* ordered Bi2Te0.75S2.25 (space group Pm): PET-OMAD-S+D3(BJ) (machine-learned potential) (remark: doubtful: the cell and its end members may not have kept one structure) energy relative to the composition-weighted average of Bi2S3 and Bi2Te3 in their Pnma forms 25.44 meV atom⁻¹